Computed values

We ran DD-RSH-CAM on a P substitutional on Be in wurtzite BeO (P6_3mc, #186) (remark: the host's gap may be too wide) and found that its (+3/+1) CTL above the VBM is 6.08 eV, its (+3/+1) CTL below the CBM is 5.60 eV, its (−1/−2) CTL above the VBM is 8.01 eV, its (−1/−2) CTL below the CBM is 3.66 eV, its (−2/−3) CTL above the VBM is 8.38 eV and its (−2/−3) CTL below the CBM is 3.29 eV.
We ran DFT-HSE06 on interstitial Zn in zinc blende Ge0.5Si0.5 (remark: a lower state may be missing; this method missed its lab check) and found that its (+1/0) CTL above the VBM is 0.55 eV and its (+1/0) CTL below the CBM is 0.55 eV.
When substitutional defect P_Mo in an unsupported 2H-MoTe2 sheet one monolayer thick is calculated with DFT-HSE06 (remark: the defect holds the carrier little better than the perfect sheet does; such values missed their lab check), the (−1/−2) CTL above the VBM is 1.86 eV, the (−1/−2) CTL below the CBM is -0.29 eV and the Fermi-level position of the -1/-2 charge-state transition, with the vacuum level as zero is -3.35 eV.
We ran G₀W₀@r²SCAN + r²SCAN relaxation energies on a N substitutional on O in monoclinic ZrO2 (P2_1/c, #14) (on the 4e site with 3 Zr + 1 O neighbours at a mean 2.21 Å) (remark: a charge may not be stable; the host's gap may be too narrow; not converged with the cell's size; not checked against measurements) and found that its (+3/+2) CTL above the VBM is 1.66 eV.